Within GGA-PBEsol, orthorhombic La1 Pd1 Zn1 (Pnma) (+1% uniaxial strain parallel to [001]) is found to have an electronic density of states near the Fermi level (within about 0.4 eV) of 0.645 states/eV per atom, a strain energy of 0.167 meV per atom and an axial stress under uniaxial loading (tensile positive) of 0.399 GPa.
tetragonal Al5 Fe4 Pd1 (P4/mmm) was studied in MACE-MPA-0 (machine-learned potential) (remark: without LO-TO splitting), where its highest optical phonon frequency at Γ equals 322 cm-1.